Simulation summary

Crystal & Space group & Theory & Remark & Highest zone-center phonon [cm⁻¹] \\
\hline
Ti6AuAs2 & P-62m & PET-MAD-S 1.6 (machine-learned potential) & without LO-TO splitting & 300 \\
CaGa$_{2}$Al$_{2}$ & #129 & PET-OMat-S (machine-learned potential) & without LO-TO splitting & 336 \\
Cu8In & I4/mmm & GGA-PBEsol & without LO-TO splitting & 230 \\
SrAgIn$_{2}$ & #166 & PET-MAD-S 1.6 (machine-learned potential) & without LO-TO splitting & 145 \\
InAlS$_{2}$Se & #36 & PET-OMAD-S+D3(BJ) (machine-learned potential) & without LO-TO splitting & 480 \\
FeZn2 & Cmcm & SevenNet-l3i5 (machine-learned potential) & without LO-TO splitting & 246 \\
ScAgZn$_{2}$ & #216 & GGA-PBEsol & without LO-TO splitting & 241 \\
Fe$_{7}$GaAl$_{4}$ & #164 & PET-OMat-S (machine-learned potential) & without LO-TO splitting & 366 \\
Ti$_{2}$Ta$_{4}$Nb & #2 & PET-MAD-S 1.6 (machine-learned potential) & without LO-TO splitting & 214 \\
MnCoPtGa & #216 & GGA-PBEsol & without LO-TO splitting & 244 \\
Zr6AlAs2 & P-62m & GGA-PBEsol & without LO-TO splitting & 421 \\
Nb6Mo5Ge & Immm & GGA-PBEsol & without LO-TO splitting & 258 \\